DFT results

Rb2SnBr5Cl (Cm, monoclinic); HSE; theoretical energy gap: 2.3 eV
Lu2Mn2Se5 (C2/m, monoclinic); HSE; theoretical energy gap: 2.0 eV